First-principles data

| Crystal | Method | Remark | Work of separation [J/m²] |
|---|---|---|---|
| Fd-3m LaNi2(100) on P63mc AlN(11-20) | r2SCAN+rVV10 | this method failed a lab check: work of separation | 2.30 |